Computed values

Q: What does HSE06 on r2SCAN geometries give for an In atom (bonded to 5 O; 2.40 Å from the defect) at an O vacancy with one H 3.2 Å away (charge -1; as H on metal; the missing O was bonded to 4 In; the metals nearest to the vacant site are In at 1.8 Å, In at 1.8 Å, In at 2.4 Å, In at 3.8 Å and In at 3.8 Å) in amorphous oxide of In and Ga in the atomic ratio 3:1 (remark: such values missed their lab check, which had only other elements; a learned potential made the glass; metals trap two of the electrons, and in HSE06 such forms are almost never as stable as charge +1; the sign means little, as η is near 1)?
A: The ¹¹⁵In C_Q is 248 MHz.

Q: What does transition-state theory on rev-vdW-DF2//r2SCAN+rVV10 give for the reaction Ga(C2H5)2* → GaC2H5* + H* + C2H4(g) (β-hydride elimination; the group's β H atom goes to a surface In atom that is bonded to its site) at two bonded surface atoms (In-H and P-Ga(C2H5)2) on otherwise clean InP(110) surface (1.47 nm² slab cell) (remark: not checked against measurements; the products lie above the transition state)?
A: The log₁₀ of the first-order rate constant for crossing the barrier from the start of the path, in s⁻¹, at 400 °C is 1.5, the log₁₀ of the first-order rate constant for crossing the barrier from the start of the path, in s⁻¹, at 550 °C is 3.6 and the log₁₀ of the first-order rate constant for crossing the barrier from the start of the path, in s⁻¹, at 700 °C is 5.1.

Q: What does GGA-PBEsol give for a 5-atom Nb cluster on monolayer MoTe2 (lowest form found, unreacted with the surface) (remark: the same calculation in r2SCAN+rVV10 missed its lab check)?
A: The E/atom above the bulk metal is 2.52 eV.

Q: What does HSE06 give for an O atom (bonded to 1 H at 0.97 Å and 2 Si at 1.71 to 1.76 Å; bonded to the added H; 2.4 Å into the amorphous SiO2 from the interface) at interstitial H (charge +1; 3.3 Å into the amorphous SiO2 from the interface) in a stack of amorphous SiO2 with a monoclinic HfO2(001) overlayer (remark: one small model of the interface)?
A: The net charge on O from ground-state IAO population analysis is -0.76 e.